Relaxed structures from a DFT study of Sn on Se's site in Ge4SeS3 (P-1)

They can include metastable forms and reference structures, such as a clean host or a free molecule. Learned potentials proposed many of the starting structures, and made any amorphous part.

A periodic cell (Ge32S24Se7Sn, charge +4), relaxed in DD-RSH-CAM with forces of up to 0.10 eV/Å left:
64
Lattice="2.3529 -11.3034 -0.0003 -11.5463 -0.0593 -0.0006 -3.515 2.8268 -10.6645" pbc="T T T"
Ge -1.346 -7.22 -9.947
Ge -6.946 -7.305 -9.588
Ge -2.307 -1.8 -9.475
Ge -8.059 -1.745 -9.453
Ge -10.304 -4.64 -9.376
Ge -4.605 -4.566 -9.414
Ge -11.39 0.96 -9.404
Ge -5.682 1.055 -9.393
S -13.821 0.574 -9.211
S -9.325 -7.896 -9.132
S -12.748 -4.98 -9.091
S -6.983 -4.918 -9.115
S -10.435 -2.237 -9.09
S -4.675 -2.163 -9.118
S -8.067 0.68 -9.096
S -3.495 -7.831 -9.034
Se -6.484 -7.749 -7.028
S -9.683 -5.101 -6.996
S -4.078 -4.94 -7.014
S -10.902 0.594 -7.04
S -5.053 0.575 -7.024
Ge -9.139 -7.35 -6.878
Se -7.589 -2.086 -6.945
Se -1.83 -2.017 -6.925
Ge -2.739 0.525 -6.927
Ge -3.953 -7.288 -6.667
Ge -7.324 -4.581 -6.708
Ge -1.734 -4.624 -6.736
Ge -10.77 -1.79 -6.738
Ge -5.074 -1.834 -6.72
Ge -8.551 0.995 -6.749
Sn 0.191 -8.377 -5.489
Ge -4.19 -9.523 -4.012
Ge -11.059 -3.828 -4.014
Ge -5.373 -3.822 -3.984
Ge -8.819 -1.152 -4.018
Ge -7.774 -6.72 -3.919
Ge -3.166 -1.065 -3.942
Ge -2.131 -6.557 -3.801
Se -5.251 -6.377 -3.756
Se -12.129 -0.809 -3.755
Se -6.312 -0.725 -3.775
Ge -9.747 -9.718 -3.682
S -8.697 -3.552 -3.682
S -2.984 -3.452 -3.674
S -7.546 -9.163 -3.639
S -1.814 -8.999 -3.61
Se -11.104 -6.365 -3.59
S -4.633 -9.159 -1.608
S -8.098 -6.313 -1.569
S -5.806 -3.511 -1.602
S -0.021 -3.498 -1.62
S -9.2 -0.738 -1.63
S -3.499 -0.633 -1.587
S 1.117 -9.13 -1.479
S -2.438 -6.213 -1.5
Ge -6.958 -9.651 -1.272
Ge -8.191 -3.869 -1.31
Ge -2.468 -3.781 -1.299
Ge -11.55 -1.192 -1.253
Ge -5.884 -1.106 -1.269
Ge -1.344 -9.57 -1.244
Ge -4.806 -6.71 -1.231
Ge -10.413 -6.713 -1.08

A periodic cell (Ge32S24Se7Sn, charge +3, net moment 1 μB), relaxed in DD-RSH-CAM:
64
Lattice="2.3529 -11.3034 -0.0003 -11.5463 -0.0593 -0.0006 -3.515 2.8268 -10.6645" pbc="T T T"
Ge -1.289 -7.249 -10.044
Ge -6.892 -7.356 -9.488
Ge -10.315 -4.617 -9.377
Ge -4.624 -4.561 -9.402
Ge -8.073 -1.75 -9.449
Ge -2.307 -1.788 -9.43
Ge -11.401 0.989 -9.36
Ge -5.66 1.013 -9.398
S -3.439 -7.857 -9.155
S -12.751 -4.998 -9.17
S -13.836 0.582 -9.168
S -9.269 -7.876 -9.074
S -6.994 -4.958 -9.082
S -10.451 -2.203 -9.089
S -4.684 -2.157 -9.089
S -8.055 0.669 -9.101
S -4.063 -4.991 -7.05
Se -6.275 -7.765 -6.976
S -9.791 -5.035 -6.998
S -10.893 0.621 -7.014
S -5.095 0.596 -7.011
Se -7.6 -2.091 -6.939
Se -1.825 -2.084 -6.899
Ge -2.766 0.529 -6.858
Ge -3.741 -7.354 -6.794
Ge -9.085 -7.27 -6.795
Ge -1.716 -4.715 -6.814
Ge -7.42 -4.597 -6.696
Ge -10.788 -1.777 -6.729
Ge -5.095 -1.816 -6.7
Ge -8.505 0.997 -6.748
Sn -11.35 -8.352 -5.631
Ge -4.186 -9.513 -4.009
Ge -11.074 -3.846 -4.027
Ge -5.386 -3.829 -3.971
Ge -8.828 -1.147 -4.023
Ge -7.781 -6.715 -3.909
Ge -3.173 -1.066 -3.947
Ge -2.154 -6.553 -3.787
Se -12.138 -0.791 -3.764
Se -6.323 -0.728 -3.765
Ge -9.783 -9.68 -3.745
S -7.562 -9.157 -3.653
Se -5.26 -6.377 -3.743
S -8.711 -3.549 -3.674
S -3.002 -3.448 -3.662
S -1.837 -8.991 -3.603
Se -11.125 -6.381 -3.603
S -4.636 -9.156 -1.617
S -5.822 -3.508 -1.592
S -0.04 -3.499 -1.632
S -9.216 -0.73 -1.629
S -3.512 -0.636 -1.596
S 1.115 -9.132 -1.508
S -8.107 -6.307 -1.549
S -2.45 -6.213 -1.467
Ge -6.954 -9.636 -1.288
Ge -8.208 -3.869 -1.295
Ge -2.484 -3.786 -1.291
Ge -11.559 -1.196 -1.271
Ge -5.892 -1.097 -1.253
Ge -1.365 -9.566 -1.247
Ge -4.818 -6.71 -1.217
Ge -10.42 -6.721 -1.063

A periodic cell (Ge32S24Se7Sn, charge +2), relaxed in DD-RSH-CAM:
64
Lattice="2.3529 -11.3034 -0.0003 -11.5463 -0.0593 -0.0006 -3.515 2.8268 -10.6645" pbc="T T T"
Ge -1.32 -7.185 -9.881
Ge -6.968 -7.383 -9.414
Ge -4.6 -4.579 -9.383
Ge -2.201 -1.875 -9.432
Ge -7.974 -1.782 -9.438
Ge -11.405 0.891 -9.442
Ge -5.669 1.066 -9.403
S -12.743 -4.947 -9.253
S -9.36 -8.018 -9.175
Ge -10.228 -4.719 -9.227
S -3.504 -7.803 -9.112
S -7.003 -4.961 -9.052
S -10.332 -2.309 -9.08
S -4.588 -2.182 -9.095
S -13.772 0.44 -9.133
S -8.059 0.643 -9.121
Sn -11.418 -7.987 -7.559
S -10.933 0.576 -7.079
S -5.051 0.734 -7.078
Se -6.425 -7.793 -6.963
S -4.04 -4.982 -7.048
Ge -1.637 -4.789 -6.862
Se -1.698 -2.27 -6.94
Se -7.448 -2.073 -6.947
Ge -2.634 0.8 -6.773
Ge -8.567 0.971 -6.769
Ge -3.922 -7.362 -6.749
S -9.677 -4.811 -6.745
Ge -7.279 -4.56 -6.661
Ge -10.743 -1.815 -6.714
Ge -4.948 -1.645 -6.741
Ge -9.796 -6.86 -5.623
Ge -4.163 -9.544 -4.023
Ge -2.141 -6.738 -3.971
Ge -5.4 -3.791 -3.989
Ge -11.169 -3.686 -3.97
Ge -8.84 -1.086 -4.031
Ge -3.126 -1.071 -4.029
Ge -9.897 -9.575 -3.92
Ge -7.685 -6.978 -3.903
Se -5.297 -6.379 -3.791
Se -12.118 -0.759 -3.785
Se -6.324 -0.743 -3.775
S -1.8 -9.1 -3.715
Se -11.166 -6.258 -3.651
S -8.777 -3.478 -3.682
S -3.019 -3.49 -3.69
S -7.554 -9.253 -3.575
S -8.173 -6.313 -1.717
S -4.578 -9.207 -1.606
S 1.082 -9.106 -1.556
S -2.437 -6.291 -1.614
S -5.839 -3.521 -1.623
S -0.081 -3.486 -1.607
S -9.227 -0.758 -1.625
S -3.481 -0.634 -1.638
Ge -1.356 -9.546 -1.327
Ge -8.231 -3.857 -1.345
Ge -2.51 -3.842 -1.338
Ge -11.613 -1.142 -1.277
Ge -5.847 -1.098 -1.263
Ge -4.77 -6.793 -1.229
Ge -6.885 -9.72 -1.114
Ge 1.088 -6.7 -1.098

A periodic cell (Ge32S24Se7Sn, charge +1, net moment 1 μB), relaxed in DD-RSH-CAM:
64
Lattice="2.3529 -11.3034 -0.0003 -11.5463 -0.0593 -0.0006 -3.515 2.8268 -10.6645" pbc="T T T"
Ge -1.359 -7.433 -10.11
Ge -6.871 -7.429 -9.374
Ge -4.504 -4.601 -9.379
Ge -8.067 -1.802 -9.417
Ge -2.255 -1.797 -9.399
Ge -11.46 1.045 -9.351
Ge -5.781 0.98 -9.446
Ge -10.2 -4.721 -9.284
S -3.555 -7.892 -9.228
S -13.874 0.581 -9.196
S -6.869 -5.009 -9.052
S -10.417 -2.284 -9.057
S -4.628 -2.199 -9.081
S -8.148 0.621 -9.097
S -9.266 -7.853 -8.977
S -12.541 -5.268 -8.884
S -5.213 0.64 -7.085
Sn -0.612 -7.388 -7.015
S -3.973 -5.041 -7.007
S -10.945 0.6 -7.011
Ge -2.907 1.101 -6.953
Se -6.317 -7.788 -6.905
S -9.605 -5.011 -6.932
Se -7.519 -2.138 -6.925
Se -1.793 -2.02 -6.89
Ge -3.707 -7.44 -6.838
Ge -7.271 -4.641 -6.669
Ge -10.794 -1.791 -6.707
Ge -5.028 -1.736 -6.715
Ge -8.573 0.987 -6.718
Ge -9.472 -7.368 -6.585
Ge -1.697 -4.569 -6.566
Ge -9.852 -9.579 -3.965
Ge -4.143 -9.53 -3.98
Ge -11.034 -3.942 -3.98
Ge -5.315 -3.88 -3.961
Ge -8.829 -1.182 -4.003
Ge -3.093 -1.085 -3.99
Ge -7.672 -6.781 -3.911
Ge -1.962 -6.704 -3.849
Se -12.102 -0.796 -3.755
S -1.768 -9.11 -3.673
Se -10.958 -6.474 -3.709
Se -5.146 -6.406 -3.715
S -2.938 -3.49 -3.672
Se -6.331 -0.754 -3.744
S -7.514 -9.196 -3.637
S -8.679 -3.574 -3.634
S -4.598 -9.205 -1.597
S -5.769 -3.546 -1.585
S -0.003 -3.527 -1.593
S -9.225 -0.735 -1.617
S -3.489 -0.664 -1.614
S 1.133 -9.152 -1.533
S -8.058 -6.378 -1.528
S -2.296 -6.312 -1.499
Ge -6.962 -9.623 -1.313
Ge -1.327 -9.574 -1.306
Ge -8.148 -3.95 -1.265
Ge -2.414 -3.888 -1.303
Ge -11.565 -1.206 -1.319
Ge -4.685 -6.773 -1.214
Ge -10.429 -6.746 -1.207
Ge -5.854 -1.128 -1.237

A periodic cell (Ge32S24Se7Sn), relaxed in DD-RSH-CAM:
64
Lattice="2.3529 -11.3034 -0.0003 -11.5463 -0.0593 -0.0006 -3.515 2.8268 -10.6645" pbc="T T T"
Ge -1.221 -7.3 -9.71
Ge -6.882 -7.435 -9.359
Ge -10.279 -4.601 -9.398
Ge -4.541 -4.598 -9.382
Ge -8.053 -1.768 -9.433
Ge -5.732 1.006 -9.405
S -3.528 -7.834 -9.254
S -12.729 -4.975 -9.261
Ge -2.225 -1.755 -9.345
Ge -11.492 1.036 -9.26
S -10.416 -2.193 -9.067
S -8.113 0.644 -9.076
S -6.92 -5.019 -9.042
S -4.605 -2.199 -9.04
S -9.251 -7.862 -8.898
S -13.862 0.582 -8.932
Sn -0.556 -7.783 -7.108
S -3.922 -5.069 -7.044
S -9.798 -4.925 -7.004
S -10.919 0.605 -6.951
S -5.288 0.642 -7.028
Se -6.227 -7.8 -6.888
Ge -3.692 -7.44 -6.928
Ge -1.555 -4.798 -6.924
Se -1.707 -2.244 -6.857
Se -7.542 -2.139 -6.935
Ge -7.448 -4.643 -6.682
Ge -10.76 -1.811 -6.669
Ge -5.064 -1.716 -6.684
Ge -8.534 0.971 -6.685
Ge -2.937 0.88 -6.567
Ge -9.54 -7.269 -6.507
Ge -9.942 -9.529 -4.016
Ge -4.19 -9.509 -3.966
Ge -3.094 -1.132 -3.974
Ge -7.698 -6.729 -3.911
Ge -1.975 -6.68 -3.867
Ge -5.273 -3.878 -3.926
Ge -11.094 -3.847 -3.925
Ge -8.87 -1.113 -3.941
S -1.819 -9.102 -3.686
Se -10.96 -6.389 -3.746
Se -5.143 -6.403 -3.71
Se -12.132 -0.755 -3.75
Se -6.359 -0.73 -3.72
S -7.596 -9.138 -3.625
S -8.728 -3.502 -3.611
S -2.911 -3.533 -3.592
S 1.081 -9.108 -1.655
S -4.643 -9.182 -1.59
S -5.791 -3.527 -1.573
S -9.282 -0.662 -1.571
S -3.488 -0.657 -1.593
S -8.088 -6.329 -1.53
S -2.285 -6.324 -1.511
S -0.008 -3.481 -1.549
Ge -7.042 -9.565 -1.287
Ge -1.296 -9.539 -1.333
Ge -8.184 -3.912 -1.25
Ge -11.645 -1.106 -1.257
Ge -10.479 -6.756 -1.247
Ge -4.678 -6.768 -1.221
Ge -2.391 -3.893 -1.249
Ge -5.847 -1.105 -1.221

A periodic cell (Ge32S24Se7Sn, charge -2), relaxed in DD-RSH-CAM with forces of up to 0.11 eV/Å left:
64
Lattice="2.3529 -11.3034 -0.0003 -11.5463 -0.0593 -0.0006 -3.515 2.8268 -10.6645" pbc="T T T"
Ge -1.091 -7.405 -9.475
Ge -8.067 -1.762 -9.457
Ge -6.817 -7.46 -9.393
Ge -10.272 -4.632 -9.387
Ge -4.519 -4.605 -9.413
Ge -2.236 -1.775 -9.415
Ge -5.759 1.038 -9.409
Ge -11.517 1.029 -9.339
S -3.479 -7.838 -9.182
S -12.666 -5.03 -9.18
S -6.893 -5.029 -9.063
S -10.416 -2.209 -9.078
S -8.154 0.654 -9.084
S -9.184 -7.859 -9.04
S -4.601 -2.205 -9.045
S -13.897 0.563 -9.039
S -3.899 -5.081 -7.057
S -9.739 -4.99 -7.022
Se -7.526 -2.161 -6.967
S -10.977 0.629 -7.004
S -5.277 0.633 -7.039
Se -6.31 -7.8 -6.908
Se -1.722 -2.193 -6.93
Sn -0.557 -7.804 -6.839
Ge -3.739 -7.471 -6.826
Ge -1.539 -4.745 -6.823
Ge -9.479 -7.38 -6.656
Ge -7.406 -4.666 -6.709
Ge -10.799 -1.782 -6.701
Ge -5.048 -1.707 -6.697
Ge -2.894 0.844 -6.663
Ge -8.591 0.988 -6.7
Ge -1.716 -6.906 -4.508
Ge -9.954 -9.516 -3.993
Ge -4.115 -9.497 -3.952
Ge -7.682 -6.726 -3.971
Ge -11.123 -3.881 -3.919
Ge -5.272 -3.879 -3.943
Ge -8.898 -1.094 -3.927
Ge -3.119 -1.118 -3.948
Se -10.878 -6.389 -3.75
S -1.741 -9.259 -3.7
Se -5.156 -6.378 -3.682
Se -12.149 -0.745 -3.71
Se -6.385 -0.732 -3.71
S -7.584 -9.138 -3.647
S -8.745 -3.481 -3.637
S -2.933 -3.512 -3.59
S -4.595 -9.168 -1.59
S 1.122 -9.112 -1.637
S -8.111 -6.301 -1.576
S -5.806 -3.514 -1.575
S 0.001 -3.516 -1.555
S -3.501 -0.651 -1.555
S -9.291 -0.639 -1.559
S -2.289 -6.315 -1.515
Ge -7.011 -9.52 -1.29
Ge -1.266 -9.504 -1.34
Ge -8.198 -3.906 -1.288
Ge -4.587 -6.737 -1.196
Ge 1.047 -6.691 -1.247
Ge -2.393 -3.981 -1.232
Ge -11.651 -1.117 -1.19
Ge -5.851 -1.099 -1.216

A periodic cell (Ge32S24Se7Sn, charge -1, net moment 1 μB), relaxed in DD-RSH-CAM:
64
Lattice="2.3529 -11.3034 -0.0003 -11.5463 -0.0593 -0.0006 -3.515 2.8268 -10.6645" pbc="T T T"
Ge -1.126 -7.377 -9.548
Ge -6.867 -7.456 -9.38
Ge -10.267 -4.612 -9.401
Ge -4.499 -4.623 -9.381
Ge -8.058 -1.768 -9.446
Ge -2.229 -1.735 -9.385
Ge -5.745 1.016 -9.411
Ge -11.531 1.052 -9.315
S -3.494 -7.853 -9.222
S -12.678 -5.008 -9.23
S -6.884 -5.025 -9.073
S -10.415 -2.198 -9.082
S -4.602 -2.218 -9.066
S -8.136 0.645 -9.091
S -9.235 -7.845 -8.979
S -13.903 0.603 -8.983
S -3.884 -5.094 -7.043
S -9.754 -4.958 -7.024
Se -7.534 -2.149 -6.955
S -10.96 0.626 -6.995
S -5.288 0.625 -7.039
Se -6.295 -7.789 -6.911
Sn -0.629 -7.729 -6.897
Ge -3.701 -7.48 -6.866
Ge -1.517 -4.767 -6.871
Se -1.732 -2.181 -6.91
Ge -7.413 -4.656 -6.72
Ge -10.8 -1.781 -6.698
Ge -5.053 -1.723 -6.713
Ge -8.582 0.997 -6.708
Ge -9.544 -7.326 -6.584
Ge -2.933 0.907 -6.602
Ge -9.938 -9.532 -4.018
Ge -4.144 -9.524 -3.973
Ge -1.872 -6.781 -4.002
Ge -7.678 -6.749 -3.972
Ge -5.255 -3.891 -3.957
Ge -8.875 -1.11 -3.95
Ge -3.083 -1.133 -3.993
Ge -11.095 -3.87 -3.941
S -1.767 -9.182 -3.661
Se -10.912 -6.405 -3.735
Se -5.13 -6.41 -3.736
Se -12.124 -0.761 -3.742
Se -6.359 -0.747 -3.727
S -7.577 -9.151 -3.65
S -8.726 -3.5 -3.641
S -2.899 -3.54 -3.622
S -4.619 -9.187 -1.606
S 1.13 -9.131 -1.649
S -8.068 -6.328 -1.575
S -2.255 -6.35 -1.588
S -5.784 -3.535 -1.597
S 0.004 -3.497 -1.571
S -9.282 -0.658 -1.576
S -3.474 -0.685 -1.593
Ge -7.033 -9.555 -1.291
Ge -1.241 -9.563 -1.301
Ge -4.626 -6.774 -1.252
Ge -8.177 -3.923 -1.283
Ge -2.372 -3.941 -1.278
Ge -10.446 -6.778 -1.228
Ge -11.645 -1.104 -1.224
Ge -5.833 -1.119 -1.227

A periodic cell (Ge32S24Se7Sn, charge +2), relaxed in DD-RSH-CAM:
64
Lattice="2.3529 -11.3034 -0.0003 -11.5463 -0.0593 -0.0006 -3.515 2.8268 -10.6645" pbc="T T T"
Ge -1.356 -7.261 -9.88
Ge -7.024 -7.396 -9.387
Ge -4.618 -4.598 -9.393
Ge -2.228 -1.886 -9.423
Ge -8.006 -1.786 -9.441
Ge -11.438 0.963 -9.424
Ge -5.699 1.044 -9.423
Ge -10.274 -4.672 -9.304
S -12.765 -4.972 -9.228
S -13.807 0.447 -9.168
S -9.43 -7.971 -9.088
S -3.56 -7.832 -9.137
S -7.014 -4.979 -9.066
S -10.376 -2.262 -9.092
S -4.62 -2.194 -9.102
S -8.068 0.633 -9.11
Sn -11.511 -7.905 -7.474
S -10.933 0.577 -7.067
S -5.074 0.656 -7.066
S -4.066 -4.992 -7.043
Se -6.427 -7.792 -6.936
Se -1.733 -2.207 -6.914
Se -7.491 -2.102 -6.943
Ge -3.926 -7.379 -6.755
S -9.75 -4.888 -6.827
Ge -1.685 -4.749 -6.842
Ge -2.723 0.787 -6.846
Ge -7.365 -4.606 -6.673
Ge -10.747 -1.814 -6.717
Ge -4.992 -1.746 -6.736
Ge -8.577 0.973 -6.75
Ge -9.739 -6.967 -5.649
Ge -4.164 -9.527 -4.001
Ge -5.339 -3.83 -3.996
Ge -11.1 -3.74 -3.99
Ge -8.829 -1.127 -4.034
Ge -3.122 -1.045 -4.019
Ge -9.86 -9.527 -3.925
Ge -7.6 -6.85 -3.871
Ge -2.104 -6.692 -3.941
Se -5.129 -6.396 -3.773
Se -12.132 -0.723 -3.798
Se -6.325 -0.742 -3.777
S -1.802 -9.072 -3.711
S -8.722 -3.522 -3.672
S -2.975 -3.448 -3.695
S -7.516 -9.198 -3.604
Se -11.098 -6.29 -3.643
S -3.491 -0.617 -1.655
S -4.595 -9.2 -1.597
S 1.098 -9.109 -1.576
S -8.069 -6.35 -1.587
S -2.351 -6.268 -1.581
S -5.799 -3.528 -1.627
S -0.053 -3.46 -1.625
S -9.24 -0.738 -1.648
Ge -1.344 -9.524 -1.342
Ge -8.18 -3.893 -1.318
Ge -2.465 -3.826 -1.334
Ge -11.609 -1.127 -1.316
Ge -5.856 -1.104 -1.274
Ge -6.939 -9.67 -1.223
Ge -4.703 -6.772 -1.226
Ge -10.383 -6.78 -1.084

A periodic cell (Ge32S24Se7Sn, charge +1, net moment 1 μB), relaxed in DD-RSH-CAM:
64
Lattice="2.3529 -11.3034 -0.0003 -11.5463 -0.0593 -0.0006 -3.515 2.8268 -10.6645" pbc="T T T"
Ge -6.852 -7.416 -9.459
Ge -1.118 -7.372 -9.496
Ge -10.256 -4.633 -9.409
Ge -4.52 -4.606 -9.426
Ge -8.021 -1.785 -9.437
Ge -2.243 -1.774 -9.44
Ge -11.45 0.998 -9.355
Ge -5.691 1.007 -9.397
S -12.685 -5.017 -9.182
S -3.463 -7.861 -9.135
S -6.893 -5.002 -9.092
S -10.389 -2.235 -9.075
S -4.612 -2.203 -9.085
S -13.846 0.585 -9.065
S -8.072 0.633 -9.076
S -9.222 -7.874 -9.048
S -9.684 -5.041 -7.022
S -3.948 -5.039 -7.044
S -10.916 0.598 -7.011
S -5.145 0.585 -7.017
Se -6.363 -7.791 -6.948
Se -7.509 -2.151 -6.941
Se -1.746 -2.133 -6.921
Ge -3.832 -7.415 -6.776
Ge -1.602 -4.684 -6.829
Sn -0.674 -7.672 -6.672
Ge -9.474 -7.37 -6.723
Ge -7.332 -4.656 -6.719
Ge -10.771 -1.801 -6.699
Ge -5.012 -1.805 -6.711
Ge -2.821 0.86 -6.744
Ge -8.551 0.976 -6.705
Ge -4.151 -9.526 -3.956
Ge -7.698 -6.804 -3.969
Ge -5.308 -3.865 -3.973
Ge -8.849 -1.14 -3.972
Ge -3.071 -1.102 -3.978
Ge -9.916 -9.547 -3.95
Ge -1.962 -6.728 -3.886
Ge -11.094 -3.882 -3.949
Se -5.181 -6.402 -3.764
Se -10.986 -6.421 -3.728
S -8.718 -3.537 -3.66
S -2.94 -3.501 -3.66
Se -12.109 -0.773 -3.739
Se -6.336 -0.748 -3.734
S -7.546 -9.188 -3.637
S -1.787 -9.131 -3.63
S -4.642 -9.181 -1.588
S 1.148 -9.147 -1.591
S -8.089 -6.347 -1.62
S -5.786 -3.539 -1.606
S -0.015 -3.499 -1.577
S -9.243 -0.71 -1.6
S -3.465 -0.667 -1.612
S -2.333 -6.3 -1.528
Ge -7.02 -9.609 -1.296
Ge -1.23 -9.563 -1.293
Ge -4.71 -6.757 -1.252
Ge -8.18 -3.925 -1.315
Ge -2.419 -3.875 -1.297
Ge -11.611 -1.136 -1.253
Ge -5.832 -1.123 -1.25
Ge -10.451 -6.788 -1.241

A periodic cell (Ge32S24Se7Sn, charge +4), relaxed in r2SCAN+rVV10:
64
Lattice="2.3529 -11.3034 -0.0003 -11.5463 -0.0593 -0.0006 -3.515 2.8268 -10.6645" pbc="T T T"
Ge -1.331 -7.233 -9.942
Ge -6.933 -7.315 -9.575
Ge -2.301 -1.801 -9.477
Ge -8.056 -1.746 -9.454
Ge -10.297 -4.642 -9.376
Ge -4.594 -4.574 -9.406
Ge -11.39 0.958 -9.401
Ge -5.678 1.051 -9.391
S -13.822 0.582 -9.2
S -9.323 -7.897 -9.125
S -12.737 -4.995 -9.082
S -6.972 -4.926 -9.115
S -10.433 -2.24 -9.094
S -4.672 -2.167 -9.128
S -8.062 0.68 -9.093
S -3.485 -7.833 -9.038
Se -6.471 -7.754 -7.016
S -9.691 -5.105 -6.985
S -4.066 -4.955 -7.003
Se -7.581 -2.095 -6.952
S -10.902 0.591 -7.03
S -5.053 0.578 -7.014
Ge -9.152 -7.361 -6.863
Se -1.822 -2.023 -6.927
Ge -2.734 0.541 -6.912
Ge -3.934 -7.306 -6.669
Ge -7.327 -4.583 -6.709
Ge -1.72 -4.633 -6.732
Ge -10.772 -1.795 -6.74
Ge -5.072 -1.838 -6.729
Ge -8.55 0.996 -6.745
Sn 0.185 -8.375 -5.533
Ge -4.199 -9.526 -4.017
Ge -11.065 -3.827 -4.013
Ge -5.373 -3.823 -3.989
Ge -8.828 -1.139 -4.013
Ge -7.778 -6.713 -3.915
Ge -3.171 -1.053 -3.935
Ge -2.13 -6.557 -3.81
Se -5.261 -6.369 -3.753
Se -6.325 -0.72 -3.769
Ge -9.766 -9.701 -3.702
S -8.701 -3.541 -3.687
S -2.983 -3.443 -3.682
Se -12.137 -0.792 -3.748
S -7.555 -9.164 -3.645
S -1.812 -9.006 -3.627
Se -11.109 -6.361 -3.61
S -4.629 -9.156 -1.614
S -8.109 -6.315 -1.563
S -5.808 -3.506 -1.605
S -0.023 -3.496 -1.617
S -9.212 -0.731 -1.62
S -3.502 -0.628 -1.577
S 1.124 -9.129 -1.477
S -2.435 -6.219 -1.505
Ge -6.955 -9.644 -1.273
Ge -8.193 -3.867 -1.313
Ge -2.468 -3.784 -1.304
Ge -11.562 -1.19 -1.25
Ge -5.891 -1.099 -1.264
Ge -1.345 -9.565 -1.249
Ge -4.808 -6.709 -1.233
Ge -10.428 -6.704 -1.089
